First-principles data

| compound | space group | theory | result |
|---|---|---|---|
| orthorhombic CaMg₂TcN₄ | Pmn2₁, no. 31 | r²SCAN shifted to the HSE06 gap | long-wavelength refractive index 2.65; high-frequency dielectric constant 7.01; refractive index at a wavelength of 589 nm 1.67; long-wavelength Δn 0.231; double refraction for 589 nm light 0.519; direct absorption edge (α = 1 μm⁻¹) 1.35 eV |
| rhombohedral KBa₃NpS₆ | R3̄c, no. 167 | r²SCAN+rVV10 | hole effective mass mh* in the (001) plane 3.0 m_e; mh* along c 8.6 m_e |
| adolfpateraite (KUO₂(SO₄)(OH)·H₂O) | - | r2SCAN meta-GGA | K-site Vzz 0.92 ×10²¹ V/m²; K-site field-gradient asymmetry parameter 0.99; K quadrupolar coupling magnitude 1.34 MHz; highest nuclear quadrupole resonance frequency of potassium 0.771 MHz; U-site Vzz 99.3 ×10²¹ V/m²; U-site field-gradient asymmetry parameter 0.38 |
| tetragonal ZrTaFe₂ | P4/mmm, no. 123 | r2SCAN meta-GGA | 450 nm reflectance 54 %; 550 nm reflectance 53 %; 633 nm reflectance 57 %; 650 nm reflectance 56 % |